Simulation summary

| formula | symmetry | system | functional | remark | result |
|---|---|---|---|---|---|
| TaSTe | I-4m2, tetragonal | - | r2SCAN+SOC | doubtful | density of states within about 0.4 eV of the Fermi level 0.603 states/eV per atom |
| TiCuAl4 | I4/mmm, tetragonal | Pb_{Al}, 1-in-16 replacement | GGA-PBEsol | doubtful | density of states within about 0.4 eV of the Fermi level 0.666 states/eV per atom |
| LaNiZn | P31m, trigonal | - | SCAN | - | density of states within about 0.4 eV of the Fermi level 0.649 states/eV per atom |
| Ag3Zn7 | P3m1, trigonal | - | r2SCAN+D3(BJ) | - | density of states within about 0.4 eV of the Fermi level 0.232 states/eV per atom |
| In2Ga4AsSb5 | Pm | neutral Ga vacancy (site 2 of 4), 24-atom cell | GGA-PBEsol | - | density of states within about 0.4 eV of the Fermi level 0.317 states/eV per atom |
| WTi4C5 | R-3m, rhombohedral | P_{C} (site 2 of 3), doped with 20% phosphorus | GGA-PBE | - | density of states within about 0.4 eV of the Fermi level 0.376 states/eV per atom |
| Hf3TaTi4Si8 | Pm, monoclinic | Al_{Si} (site 8 of 8), doped with 12.5% aluminum | r²SCAN | - | density of states within about 0.4 eV of the Fermi level 0.372 states/eV per atom |
| NiAs-type CrSb | P6_3/mmc, hexagonal | (11-20) face, thickness t = 4.0 Å | revPBE | - | density of states within about 0.4 eV of the Fermi level 0.470 states/eV per atom; spin polarisation near the Fermi level 65.37 %; largest spin moment on one atom 3.545 μB |
| Pt2Ge | I4/mmm, tetragonal | - | GGA-PBE | - | density of states within about 0.4 eV of the Fermi level 0.284 states/eV per atom |
| Y3TiO6 | P-62m | P substituting for O (next to 2 Ti), 8.33% P | r²SCAN | - | density of states within about 0.4 eV of the Fermi level 0.270 states/eV per atom; spin polarisation near the Fermi level 54.02 %; net spin moment of the cell 0.820 μB; largest spin moment on one atom 0.332 μB |
| PdNi | P-6m2, hexagonal | Au_{Ni}, 1-in-18 replacement | r²SCAN | doubtful: the cells may be in different spin or electronic states, so their differences needn't come from the stated change | density of states within about 0.4 eV of the Fermi level 1.125 states/eV per atom; spin polarisation near the Fermi level -67.96 %; net spin moment of the cell 18.37 μB; largest spin moment on one atom 0.945 μB |
| alpha-Rh2As | - | - | LAK | - | density of states within about 0.4 eV of the Fermi level 0.354 states/eV per atom |
| D019 NbCo3 | - | - | LDA | doubtful: the average over energy may be far from the value at the Fermi level itself, and can even change the other way | density of states within about 0.4 eV of the Fermi level 1.172 states/eV per atom |
| Ta2Si | I4/mcm, tetragonal | Ni_{Si}, 1-in-8 replacement | LDA | - | density of states within about 0.4 eV of the Fermi level 0.575 states/eV per atom |
| LaPd2Si2 | I4/mmm | Al substituting for Si, under +1.5% of biaxial strain in the (001) plane, 25% Al | rSCAN | - | density of states within about 0.4 eV of the Fermi level 0.562 states/eV per atom |
| Au3Ag3Sn2 | Amm2, orthorhombic | neutral Vac_{Au} (site 1 of 2), cell size N_atoms = 32 | r2SCAN+rVV10+SOC | - | density of states within about 0.4 eV of the Fermi level 0.289 states/eV per atom |